{"compound": "Zr2B2S", "space_group": "P63/mmc, #194", "method": "r2SCAN", "intrinsic resistivity at 300 K [μΩ cm]": 11}
{"compound": "Cu2KTe2", "space_group": "I4/mmm, #139", "method": "r2SCAN", "intrinsic resistivity at 300 K [μΩ cm]": 37}
{"compound": "Ga2Ni3Ca", "space_group": "P6/mmm, #191", "method": "r2SCAN", "intrinsic resistivity at 300 K [μΩ cm]": 11}
{"compound": "CuS", "space_group": "Cm, #8", "method": "PBEsol", "intrinsic resistivity at 300 K [μΩ cm]": 26}
{"compound": "Ru2CaAs2", "space_group": "I4/mmm, #139", "method": "PBEsol", "intrinsic resistivity at 300 K [μΩ cm]": 20}
{"compound": "BeRe2", "space_group": "P63/mmc, #194", "method": "PBEsol", "intrinsic resistivity at 300 K [μΩ cm]": 17}
{"compound": "ZrNiIr2", "space_group": "P4/mmm", "method": "PBEsol", "intrinsic resistivity at 300 K [μΩ cm]": 12}
{"compound": "Rh3YC", "space_group": "Pm-3m, #221", "method": "r2SCAN", "intrinsic resistivity at 300 K [μΩ cm]": 25}